Simulation summary

1. La2NiP (Cmcm): DFT (r2SCAN) shear modulus 28 GPa, Young's modulus 71 GPa
2. trigonal GeO$_{6}$PbTe (P312): hybrid DFT (HSE06) theoretical least direct gap 3.83 eV
3. trigonal SrFeIrO$_{6}$ (strontium iron iridium oxide) (P312): DFT (r2SCAN) density 6.07 g/cm³, energy above competing phases 13 meV/atom, cohesive energy 4.99 eV/atom
4. Ba2Ti6O13 (C2/m), (20-1) surface: DFT (r2SCAN) adsorption energy of whole N2 in r2SCAN -0.55 eV
5. orthorhombic AsCdPSi (I2$_{1}$2$_{1}$2$_{1}$): hybrid DFT (HSE06) theoretical least direct gap 1.86 eV, theoretical band gap with spin-orbit coupling 1.84 eV, density 4.53 g/cm³, energy above competing phases 7 meV/atom
6. tetragonal AcSnO (actinium tin oxide) (P4/nmm): DFT (r2SCAN) volume 25.6 Å³ per atom
7. Ca3Ni2Al9 (Immm), (031) surface, no spin: r2SCAN+rVV10 surface energy 1.21 J/m²
8. triclinic Y$_{16}$BiMo$_{15}$O$_{48}$ (yttrium bismuth molybdenum oxide) (P$\bar{1}$): r2SCAN+U density 6.35 g/cm³, energy above competing phases 32 meV/atom
9. tetragonal Zr$_{4}$ZnSi (zirconium zinc silicide) (P4/mcc), (101) slab: DFT (r2SCAN) surface energy 1.85 J/m²
10. orthorhombic DyRhSi (dysprosium rhodium silicide) (Pnma), (201) slab: DFT (r2SCAN) surface energy 1.55 J/m²
11. TaVC (P3m1), (01-13) surface: DFT (r2SCAN) surface energy 3.03 J/m²
12. Sr3NiRhO6 (R-3c): DFT (r2SCAN) (remark: the magnetic order is undecided) net moment 0.09 μB per atom
13. Bi2O2Te (I4/mmm): r2SCANh net moment 0.00 μB per atom
14. Ca4Sb2Te (I-42d): DFT (r2SCAN) shear modulus 25 GPa, Young's modulus 63 GPa
15. BaIn2 (Imma), (011) surface: DFT (r2SCAN) adsorption energy of whole NH3 in r2SCAN -0.62 eV
16. hexagonal Sc$_{3}$CdC$_{2}$ (scandium cadmium carbide) (P6$_{3}$/mmc): DFT (r2SCAN) bulk modulus 74 GPa
17. rhombohedral AsInO$_{3}$ (R3m): DFT (r2SCAN) density 5.07 g/cm³, energy above competing phases 39 meV/atom, cohesive energy 4.28 eV/atom
18. orthorhombic Sc$_{3}$RuSi$_{3}$ (scandium ruthenium silicide) (Pnma): DFT (r2SCAN) mean energy of a set of vacancies 2.29 eV
19. trigonal RbCu$_{3}$S$_{2}$ (rubidium copper sulfide) (P$\bar{3}$m1): r2SCAN+rVV10 volume 23.9 Å³ per atom
20. monoclinic LaO$_{4}$P (P2$_{1}$/c): r2SCAN+rVV10 density 5.10 g/cm³, energy above competing phases -198 meV/atom, cohesive energy 6.55 eV/atom [measured: density = 5.08 g/cm³ (monazite, calculated from cell)]
21. orthorhombic CGeTa$_{3}$ (Cmcm), (130) slab: DFT (r2SCAN) adsorption energy of whole NH3 in r2SCAN -1.16 eV
22. PbZn15Ge16O48 (R3): DFT (r2SCAN) hole mass in the heaviest direction 13.32 mₑ, holes' distance to the next band at their edge 1.82 eV, holes' least distance to the next band, among the states near their edge 1.71 eV, distance from the holes' edge to the other spin's 0.00 eV
23. rhombohedral Na$_{2}$Pt$_{3}$Sb (sodium platinum antimonide) (R$\bar{3}$m): DFT (r2SCAN) energy of formation -0.51 eV per atom
24. Li2Fe3SbO8 (P63mc), (10-10) surface: r2SCAN+U (remark: may be polar) surface energy 1.47 J/m²